Computed values

Compound  Space group  Case  Method  Result
corundum (aluminum(III) oxide)  -  F interstitial defect  HSE06  nearest-neighbor F-Al distance (charge state +3) 1.78 angstrom; nearest-neighbor F-Al distance (charge state +2) 1.79 angstrom; nearest-neighbor F-Al distance (charge state +1) 1.81 angstrom; nearest-neighbor F-Al distance (charge state -1) 1.80 angstrom
CuAu-I GaAlAs2  -  F interstitial defect, ordered phase of the alloy  HSE06  nearest-neighbor F-Al distance (charge state +1) 1.76 angstrom; nearest-neighbor F-Al distance (charge state -1) 1.93 angstrom
In3AlAs4  P-43m, #215  substitutional F impurity at the As site, ordered phase of the alloy  r2SCAN+rVV10  nearest-neighbor F-Al distance (charge state 0) 1.75 angstrom; F off-site displacement, q = 0 1.12 angstrom